Calculated properties

According to LDA, oxygen-deficient Al-doped rutile TiO2 (2 Ti-site Al and 1 O vacancy in 24 f.u.) (lowest-energy configuration found, zero stress) (remark: not checked against measurements) has an energy relative to 0.917 rutile TiO2 + 0.042 corundum Al2O3 of 78.7 meV per formula unit.